compound  space group  case  theory  result
TiSiC2  P3m1  under +2% of biaxial strain in the (0001) plane (on the ordered crystal's own axes)  DFT (PBEsol)  unit-cell edge length a 3.242 Å; cell parameter along the c axis 10.44 Å
Cr3Ga  #223  Zn(Ga) defect, substituted fraction x = 1/8  DFT (PBEsol)  D(E) averaged from about 0.4 eV below to about 0.4 eV above EF 0.656 states/eV per atom
Sb3Ti4  #220  Ga(Sb) defect, substituted fraction x = 1/12  DFT (PBEsol)  D(E) averaged from about 0.4 eV below to about 0.4 eV above EF 0.872 states/eV per atom
LuO3Y(11-20) surface  #156  slab thickness = 5.4 Å  DFT (PBE)  mean distance to the closest neighbouring atom 2.120 Å; z_max − z_min of the slab's atomic positions 4.180 Å; shortest interatomic distance 2.024 Å